LiGaS2 [I-42d]
functional: DFT (PBE)
elastic constant C13: 39.29 GPa
elastic constant C33: 63.46 GPa
elastic constant C44: 33.14 GPa
ν (Hill average): 0.293
longitudinal sound speed in the polycrystalline material: 5.134 km/s
isotropic aggregate V_S: 2.777 km/s

PbSnI4 [R-3m]
functional: PBE+D3(BJ)
elastic constant C13: 8.72 GPa
elastic constant C33: 19.19 GPa
elastic constant C44: 6.25 GPa